Simulation summary

compound	symmetry	case	theory	remark	result
V₂Pd	#129	-	SCAN	-	mean density of states in a window of roughly ±0.2 eV centred on EF 0.875 states/eV per atom
molybdenum diarsenide (MoAs₂)	#12	at 5 GPa	PET-OMAD-S (machine-learned potential)	-	B0 167 GPa
In2AlP2As	I-4m2	-	SG4	-	lowest zone-center optical phonon frequency (negative if imaginary) 51.50 cm⁻¹
In₃Ir₂Ag	#123	-	PBEsol	without LO-TO splitting	highest-frequency Γ mode without LO–TO splitting 186 cm⁻¹
rutile VO2	P42/mnm	-	r2SCAN	-	lowest zone-center optical phonon frequency (negative if imaginary) -291.5 cm⁻¹
HfGe₅N₈	#216	-	HSE06	doubtful: it includes the strain energy of another functional's geometry	Ge₃N₄–Hf₃N₄ mixing energy (Fd3̄m endmembers as reference) 108.3 meV/atom
ScFClI	R3m	-	SevenNet-l3i5+D3(BJ) (machine-learned potential)	-	lowest zone-center optical phonon frequency (negative if imaginary) 79.41 cm⁻¹
Cs₂SrGe₂Se₂S₂	#12	using the Cs₂SrSn₂Se₂S₂ cell parameters	r2SCAN	-	average distance from each atom to its closest neighbor 2.798 Å; average Ge-site bond length (3 nearest neighbors) 2.549 Å